First-principles data

According to HISS, defect complex of Fe_Ga and H near the interface of amorphous HfO<sub>2</sub> on amorphous InGaZnO<sub>4</sub> (2.9 Å from interface 1 on the amorphous InGaZnO<sub>4</sub> side) (remark: one site in one model; not checked against measurements) has an E<sub>b</sub>(H) at constant q = +1 (vs. free H atom, E<sub>b</sub> > 0 means bound) of 4.94 eV, an E<sub>b</sub>(H) at constant q = 0 (vs. free H atom, E<sub>b</sub> > 0 means bound) of 3.20 eV, an E<sub>b</sub>(H) at E<sub>F</sub> = E<sub>V</sub> of a-InGaZnO<sub>4</sub> (vs. free H atom, E<sub>b</sub> > 0 means bound) of 5.78 eV, an E<sub>b</sub>(H) at E<sub>F</sub> = midgap of a-InGaZnO<sub>4</sub> (vs. free H atom, E<sub>b</sub> > 0 means bound) of 4.61 eV and an E<sub>bind</sub> of H (isolated-atom reference, positive = stable against loss of the atom), E<sub>F</sub> at the amorphous InGaZnO<sub>4</sub> CBM of 3.20 eV.

According to HISS, Ca on Ga's site with added H near the interface of Si3N4 on the polar faces of GaN (Si<sub>3</sub>N<sub>4</sub>/GaN interface 1, gallium-polar (0001) orientation of the GaN, 3.0 Å into the GaN) (remark: one site in one model; its depth differs with its charge; not checked against measurements) has an E<sub>b</sub>(H) at constant q = 0 (vs. free H atom, E<sub>b</sub> > 0 means bound) of 4.79 eV, a H BE w.r.t. isolated atom (Fermi level at GaN VB maximum, positive = bound) of 4.79 eV, a H removal energy referenced to the free atom at E<sub>F</sub> = (E<sub>c</sub> + E<sub>v</sub>)/2 of GaN (positive if bound) of 3.77 eV and an E<sub>b</sub> vs. free H atom (E<sub>F</sub> = E<sub>c</sub> of GaN, > 0 if bound) of 1.74 eV.

According to HISS, a Si dangling bond (backed by two Si and one O) with added H near the interface of Al2O3/SiO2 on Si(001) (0.6 Å into the Si from interface 1, the upper (001) face of Si against SiO2) (remark: one site in one model; a lower structure may be missing; the same calculation in HSE06 missed its lab check) has an E<sub>b</sub>(H) at constant q = 0 (vs. free H atom, E<sub>b</sub> > 0 means bound) of 3.70 eV, a hydrogen binding energy referenced to the free atom for a Fermi level at the silicon valence band edge (positive when bound) of 3.39 eV, an E<sub>bind</sub> (isolated H atom reference, E<sub>F</sub> = E<sub>V</sub> + E<sub>g</sub>/2 of Si, > 0 if bound) of 3.70 eV and an energy required to remove H as a free atom with E<sub>F</sub> at the bottom of the Si conduction band of 3.70 eV.

At the DFT-HSE06 level, F on N's site with added H near the interface of Al2O3 on GaN(0001) (Al<sub>2</sub>O<sub>3</sub>/GaN interface 1, gallium-polar (0001) orientation of the GaN, 4.7 Å into the GaN) (remark: one site in one model; its depth differs with its charge; not checked against measurements) shows an E<sub>b</sub>(H) at constant q = +2 (vs. free H atom, E<sub>b</sub> > 0 means bound) of 0.09 eV and a H BE w.r.t. isolated atom (Fermi level at GaN VB maximum, positive = bound) of 2.67 eV.